First-principles data

We ran r2SCAN on B diffusion along the Σ11 (113)[1-10] symmetric tilt grain boundary in bcc Mo (remark: this method missed its lab check) and found that its energy change on segregation from the lowest-energy site in bulk Mo (negative if energetically favourable) is -3.75 eV.